Simulation summary

According to DFT-r2SCAN, cubic GeSi$_{64}$ (P-43m) (calculated at 300 K) has a cubic forces at classical thermal displacements percent of harmonic of 15 and a four phonon percent of heat carrying phonons scattering of 5. At the r2SCAN+U level, tetragonal MnO$_4$Zn$_2$ (P4$_3$22) (calculated at 600 K) shows a cubic forces at classical thermal displacements percent of harmonic of 21, a four phonon percent of heat carrying phonons scattering of 10 and a tunnelling percent of conductivity of 12. According to DFT-r2SCAN, orthorhombic CrMg$_3$N$_4$ (Pmn2$_1$) (calculated at 600 K) has a cubic forces at classical thermal displacements percent of harmonic of 20, a four phonon percent of heat carrying phonons scattering of 7 and a tunnelling percent of conductivity of 5. At the r2SCAN+U level, trigonal Ag$_2$AlFeO$_4$ (P-3m1) (calculated at 300 K) shows a cubic forces at classical thermal displacements percent of harmonic of 16, a four phonon percent of heat carrying phonons scattering of 13 and a tunnelling percent of conductivity of 1. According to r2SCAN+U, trigonal NiO$_6$SnTe (P-31c) (calculated at 300 K) has a cubic forces at classical thermal displacements percent of harmonic of 13, a four phonon percent of heat carrying phonons scattering of 2 and a tunnelling percent of conductivity of 2. According to r2SCAN+U, hexagonal Ba$_3$Fe$_2$O$_9$Rh (P6$_3$mc) (calculated at 300 K) has a cubic forces at classical thermal displacements percent of harmonic of 18, a four phonon percent of heat carrying phonons scattering of 6 and a tunnelling percent of conductivity of 14. According to r2SCAN+rVV10, monoclinic MgSe$_3$Zr (P2$_1$/m) (calculated at 600 K) has a cubic forces at classical thermal displacements percent of harmonic of 27, a four phonon percent of heat carrying phonons scattering of 15 and a tunnelling percent of conductivity of 19. According to DFT-r2SCAN, tetragonal ClOTb (P4/nmm) (calculated at 600 K) has a cubic forces at classical thermal displacements percent of harmonic of 19, a four phonon percent of heat carrying phonons scattering of 17 and a tunnelling percent of conductivity of 8.